## amorphous InGaZnO4, O atom (bonded to 1 In, 1 Ga and 1 Zn; 3.45 Å from the defect) at an O vacancy (charge 0; the missing O was bonded to 2 In and 2 Zn; nearest metals In at 1.4 Å, Zn at 1.8 Å, In at 2.4 Å, Zn at 2.8 Å and In at 3.8 Å)
LAK on r²SCAN geometries results
remark: such values missed their lab check; a learned potential made the glass
quadrupole coupling C_Q of ¹⁷O: 5.35 MHz